crystal, symmetry, case, method, density of states within about 0.2 eV of the Fermi level [states/eV per atom]
Ag1 Au1 Pd2 Sn4, P-3m1, -, r²SCAN, 0.357
η-AuSn4, Ccce, +2.4% uniaxial strain along [100], LDA, 0.459